{"compound": "SiGe", "space_group": "P-3m1", "system": "(11-20) plane strained biaxially by +2.4%", "method": "Tersoff (force field)", "strain-induced change in total energy [meV/atom]": 13.34, "mean in-plane stress σ∥ (positive = tensile) [GPa]": 4.036}
{"compound": "ZrBr (zirconium(I) bromide)", "space_group": "R-3m", "method": "PBE+D3(BJ)", "mean magnitude of the group velocity on the Fermi surface [10⁵ m/s]": 1.935}